At the PBEsol level, K4Na2MnCl8 in I4/mmm (remark: doubtful) shows a conduction-band effective mass of 8.48 m_0.
At the PBE level, Al4 As1 P3 in R3m shows a conduction-band effective mass of 0.33 m_0.
At the PBE level, Ge1 O8 Si2 Sn1 in C2 shows a conduction-band effective mass of 0.63 m_0.
At the PBEsol level, N8 Te1 W1 Zn6 in Pm shows a conduction-band effective mass of 0.32 m_0.
According to PBE+D3(BJ), InGaSSe in R3m has a conduction-band effective mass of 0.13 m_0.
At the PBE+D3(BJ) level, a 2D slab of S1 Se1 Zr1 in P3m1 (1 monolayer) shows a conduction-band effective mass of 0.41 m_0.
At the PBE level, Hg2 S3 Se1 Zn2 in Pmm2 (remark: doubtful: the gap is so narrow that the bands may be inverted) shows a conduction-band effective mass of 0.04 m_0.
According to PBEsol, Al5InP2As3Sb in Cm has a conduction-band effective mass of 0.32 m_0.
At the PBE+D3(BJ) level, CdI2-type SnSe2 shows a conduction-band effective mass of 0.26 m_0. When it is measured, the electron mass is 0.4 m_e (trigonal).
According to PBEsol, In6P5As in Cm has a conduction-band effective mass of 0.03 m_0.
At the r2SCAN level, Cl2 Cs1 I1 Sn1 in P4/mmm shows a conduction-band effective mass of 0.09 m_0.
According to PBEsol, SrCdF4 in P4/mmm has a conduction-band effective mass of 0.49 m_0.
At the PBE+D3 level, Cs2RbSn3I9 in P-3m1 shows a conduction-band effective mass of 0.10 m_0.
According to PBEsol, Al3 In3 O12 W1 in R3 has a conduction-band effective mass of 0.34 m_0.
At the PBE+D3(BJ) level, Cd4 Mg2 S1 Te5 in Cm shows a conduction-band effective mass of 0.10 m_0.
At the LDA level, a sheet of PbF4 in I4/mmm (1 layer) shows a conduction-band effective mass of 1.07 m_0.
At the LAK level, BaH2GeO4 in I-42d shows a conduction-band effective mass of 0.41 m_0.
At the vdW-DF-cx level, Ag2 La1 O16 W4 Y1 in C2 shows a conduction-band effective mass of 1.23 m_0.
At the PBEsol level, a 2D slab of Mo1 S8 W3 in R3m (number of layers: 2) shows a conduction-band effective mass of 0.36 m_0.
According to GLLB-SC, a 2D slab of Cd2 Cl6 Mg1 in P-31m (number of layers: 2) has a conduction-band effective mass of 0.51 m_0.
At the revPBE level, ZrGe2Si3N8 in R-3m shows a conduction-band effective mass of 0.23 m_0.
At the r2SCAN level, Hf2 O12 Pb4 Sn1 Zr1 in Amm2 shows a conduction-band effective mass of 0.33 m_0.
At the PBE+D3(BJ) level, Ga1 In1 Se2 in P63mc shows a conduction-band effective mass of 0.08 m_0.
According to PBEsol, Ge2 N8 Si1 Sn3 in Pm has a conduction-band effective mass of 0.20 m_0.
According to r2SCAN, Ba1 Hf2 O6 Sr1 in Cmmm has a conduction-band effective mass of 0.50 m_0.
At the LDA level, As1 Ca2 Cl1 in P3m1 shows a conduction-band effective mass of 0.31 m_0.
At the r2SCAN+rVV10 level, a 2D slab of Mo4 S1 Se7 in Cm (1 monolayer) shows a conduction-band effective mass of 0.51 m_0.
According to PBEsol, Al3 N7 Sc4 in C2/m (remark: doubtful) has a conduction-band effective mass of 0.34 m_0.
According to PBEsol, Ge3 N8 Si1 Sn2 in Pm has a conduction-band effective mass of 0.23 m_0.
At the PBE level, Cd1 Hg1 S6 Zr2 in R32 shows a conduction-band effective mass of 0.43 m_0.
According to revPBE+D3(BJ), O4 Si1 Sn1 in C2221 has a conduction-band effective mass of 0.61 m_0.
According to PBE, ScAlSi2O7 in C2 has a conduction-band effective mass of 2.13 m_0.